First-principles data

With hybrid DFT (HSE06), we obtain for Mn_Ga–Si_Ga in alpha-GaN (charge +1, spin 2, about Cs symmetry, nucleus: Ga with 4 N at 1.94 to 1.96 Å, 3.16 Å from the atom with the most spin, mean of 2 alike) (remark: the isotropic part lacks core polarization) a principal value of A(⁶⁹Ga) closest to zero of 13.0 MHz, a ⁶⁹Ga principal hyperfine coupling constant (second largest in magnitude) of 13.8 MHz and a gallium-69 hyperfine parameter along the principal axis of strongest coupling of 16.2 MHz.